Computed values

Q: What does r2SCAN+rVV10 give for cubic LaS(100) on an orthorhombic Rh2S3(100) substrate?
A: The d_min (film–substrate) is 2.78 Å and the interface dipole is -3.07 eV.